Simulation summary

| Formula | Case | Method | out-of-plane translational kinetic energy of the MoBr2 group at time 21.74 fs [eV] | out-of-plane translational kinetic energy of the MoBr2 group at time 43.38 fs [eV] | out-of-plane translational kinetic energy of the MoBr2 group at time 67.98 fs [eV] | out-of-plane translational kinetic energy of the MoBr2 group at time 95.99 fs [eV] | out-of-plane translational kinetic energy of the MoBr2 group at time 130.53 fs [eV] | out-of-plane translational kinetic energy of the MoBr2 group at time 178.53 fs [eV] |
|---|---|---|---|---|---|---|---|---|
| initially bare Mo(110), then modified (added Br: 7.2 per nm²) | recoil ejection of MoBr2 from the surface, kick along the outward normal to the group MoBr2 as a whole with ligands that it shared with its neighbours, which has 10 Mo-Mo and 4 Br-Mo bonds to the surface and whose Mo lies 2.08 Å below the highest atom, 0.84 nm² cell at 0 K, one trajectory after a recoil of 9.642 eV | r2SCAN molecular dynamics | 8.21 | 6.28 | 4.52 | 3.17 | 2.02 | 1.05 |